Calculated properties

Crystal; System; Method; Remark; Result
subsurface interstitial S under the stepped Rh(211) surface; 1.4 S atoms/nm², most stable site 2.15 to 4.3 Å deep; rev-vdW-DF2; metastable, as a structure with a displaced host atom lies lower; "height of S relative to the top atomic plane of the clean surface -3.63 Å; S–Rh nearest-neighbour distance 2.14 Å; partial charge on S from Bader analysis -0.13 e"
TS for inward diffusion of S into FM Co(0001); areal density 2.1 S nm⁻², hop between the lowest-energy on-surface site and the lowest-energy site 2.15–4.3 Å beneath the surface; rev-vdW-DF2; the saddle leads to a state with a displaced host atom; "height of S relative to the top atomic plane of the clean surface 0.57 Å; S–Co nearest-neighbour distance 2.12 Å; partial charge on S from Bader analysis -0.69 e; net change in the slab magnetic moment 0.5 μB"
S/Al3Ta(110) (Al-terminated surface); sulfur in the energetically favored site, area density 1.4 nm⁻²; rev-vdW-DF2; -; "height of S relative to the top atomic plane of the clean surface 1.31 Å; S–Al nearest-neighbour distance 2.25 Å; partial charge on S from Bader analysis -1.41 e"